Calculated properties

## GaTe, sheet, -1% biaxial strain in its plane
LDA results
average electron effective mass: 0.32 m_e